Computed values

With DFT-r2SCAN, we obtain for LaPd2PtP (P4/nmm) a bulk modulus B0 of 138 GPa.
Calculations on Ti4Mo3Ni (Pmmm) with DFT-r2SCAN yield a bulk modulus B0 of 177 GPa.
With DFT-r2SCAN, we obtain for Ba2Cu3O6 (P2/m) a bulk modulus B0 of 80 GPa.
With DFT-r2SCAN, we obtain for monoclinic BaBiO3 (C2/m) a bulk modulus B0 of 119 GPa. In experiments on it, the bulk modulus is 157 GPa (high-pressure X-ray diffraction).
Calculations on BiScMoO6 (P-31c) with DFT-r2SCAN yield a bulk modulus B0 of 139 GPa.
With DFT-r2SCAN, we obtain for Ca3Pd7Ag2 (R-3m) a bulk modulus B0 of 106 GPa.
With DFT-r2SCAN, we obtain for CaAg2In (Fm-3m) a bulk modulus B0 of 62 GPa.
With DFT-r2SCAN, we obtain for CaCu5-type SrPt5 a bulk modulus B0 of 176 GPa.
Calculations on Ca2LaS3 (P-3m1) with DFT-r2SCAN yield a bulk modulus B0 of 68 GPa.
Calculations on CaAgZn2 (Cmcm) with DFT-r2SCAN yield a bulk modulus B0 of 60 GPa.
Calculations on Mn3GaN (Pm-3m) with DFT-r2SCAN yield a bulk modulus B0 of 106 GPa.
With DFT-r2SCAN, we obtain for HfTiMnCo (F-43m) a bulk modulus B0 of 171 GPa.